We ran r2SCAN+U on vanadium(III) oxyfluoride in P4₁2₁2 and found that its G-modulus is 72 GPa and its Young's modulus of elasticity is 189 GPa.
We ran HSE06+D3 on SnIr₂O₇ in P2₁/c and found that its magnetic moment is 0.00 μB/atom.
We ran r2SCAN+rVV10 on B6S in R-3m and found that its compression modulus is 196 GPa.
We ran r2SCAN on Ca₃SiSe₅ in P2₁ and found that its density is 3.55 g/cm3, its E_compound − E_competing phases is 54 meV per atom and its cohesive energy is 4.29 eV/atom.